Calculated properties

## L10 VIr(101) slab, 8.7 Å film
DFT-PBEsol results
surface energy: 2.6 J/m²

## tetragonal YCuOSe(100) slab [P4/nmm], 5.8 Å film
DFT-PBEsol results
surface energy: 1.0 J/m²

## HfSi2 [P6222], (11-20) surface, 10.6 Å film
PET-OMAD-S (machine-learned potential) results
surface energy: 1.8 J/m²

## orthorhombic Y3GaSe2(010) slab [Immm], 5.7 Å film
MACE-MPA-0 (machine-learned potential) results
surface energy: 0.7 J/m²

## tetragonal La4InTe3(100) slab [I4/mmm], 16.0 Å film
DFT-HSE06 results
remark: doubtful: it includes the strain energy of another functional's geometry
surface energy: 0.5 J/m²

## hexagonal WMo2Ru3(11-20) slab [P-6m2], 6.9 Å film
DFT-r2SCAN results
surface energy: 2.9 J/m²

## YPtP [P-6m2], (11-20) surface, 10.2 Å film
DFT-PBEsol results
surface energy: 1.6 J/m²

## Fe5Co4 [I4/mmm], (110) surface, 11.9 Å film
PET-OMat-S (machine-learned potential) results
surface energy: 2.4 J/m²

## trigonal Pb3Se2Te(11-20) slab [P-3m1], 8.8 Å film
DFT-HSE06 results
surface energy: 0.2 J/m²

## Al2Ge2O7 [P21/c], (010) surface, 9.6 Å film
DFT-PBEsol results
surface energy: 1.1 J/m²

## tetragonal Ti3MoNi2(110) slab [P4/mmm], 6.6 Å film
DFT-PBEsol results
surface energy: 2.2 J/m²

## trigonal NaLiZnTe2(11-20) slab [P3m1], 8.8 Å film
MS-B86bl results
remark: doubtful: it includes the strain energy of another functional's geometry
surface energy: 0.2 J/m²

## Ba3Mg2 [P4/mmm], (101) surface, 4.2 Å film
DFT (LDA) results
remark: doubtful: it includes the strain energy of another functional's geometry
surface energy: 0.7 J/m²

## orthorhombic BaCa3Ge2(110) slab [Pmc21], 4.3 Å film
HSE12+SOC results
remark: doubtful: it includes the strain energy of another functional's geometry
surface energy: 0.7 J/m²

## Ti2W2C3 [C2/m], (001) surface, 5.1 Å film
DFT-r2SCAN results
surface energy: 2.8 J/m²

## tetragonal MgAc2O4(100) slab [I4/mmm], 5.9 Å film
MACE-MPA-0 (machine-learned potential) results
surface energy: 1.2 J/m²

## tetragonal BaZn2AsSb(100) slab [P4/nmm], 9.7 Å film
DFT-PBEsol results
surface energy: 0.5 J/m²

## Ta2N [P-31m], (10-11) surface, 13.4 Å film
DFT-r2SCAN results
surface energy: 3.1 J/m²

## BaCaPb [P4/nmm], (001) surface, 8.4 Å film
MACE-MPA-0+D3(BJ) (machine-learned potential) results
surface energy: 0.4 J/m²

## MgYPdAu [F-43m], (110) surface, 11.9 Å film
DFT-PBEsol results
surface energy: 1.1 J/m²

## orthorhombic Hf2ZrCN2(010) slab [Immm], 11.4 Å film
DFT-HSE06 results
remark: doubtful: it includes the strain energy of another functional's geometry
surface energy: 1.7 J/m²

## orthorhombic WCr(001) slab [Imma], 8.5 Å film
DFT (LDA) results
remark: doubtful: it includes the strain energy of another functional's geometry
surface energy: 3.5 J/m²

## monoclinic Pd2Au2Cu(110) slab [C2/m], 7.1 Å film
PET-OMAD-S (machine-learned potential) results
surface energy: 1.6 J/m²

## orthorhombic GeSi3C3Sn(010) slab [Amm2], 13.8 Å film
PET-OMat-S (machine-learned potential) results
surface energy: 1.2 J/m²

## Y3Cu4Zn2 [C2/m], (110) surface, 3.9 Å film
PET-MAD-S 1.6 (machine-learned potential) results
surface energy: 1.4 J/m²

## orthorhombic Ta3Mo(010) slab [Immm], 4.6 Å film
DFT-HSE06 results
remark: doubtful: it includes the strain energy of another functional's geometry
surface energy: 2.8 J/m²

## Hg2ZnS3 [Cmc21], (100) surface, 12.1 Å film
r2SCAN+D3(BJ) results
surface energy: 0.4 J/m²

## tetragonal Pt3Ni5(110) slab [P4/mmm], 3.8 Å film
DFT-HSE06 results
remark: doubtful: it includes the strain energy of another functional's geometry
surface energy: 1.8 J/m²

## tetragonal AgHg2AlSe4(100) slab [I-42m], 15.0 Å film
DFT-PBEsol results
surface energy: 0.3 J/m²

## trigonal LiMnIrO6(11-20) slab [P312], 5.0 Å film
DFT-PBEsol results
remark: doubtful
surface energy: 0.7 J/m²

## tetragonal Nb8Au(100) slab [I4/mmm], 14.5 Å film
DFT-r2SCAN results
surface energy: 2.9 J/m²

## monoclinic Ta2WMo6(001) slab [C2/m], 9.8 Å film
r2SCAN+SOC results
remark: doubtful: it includes the strain energy of another functional's geometry
surface energy: 3.4 J/m²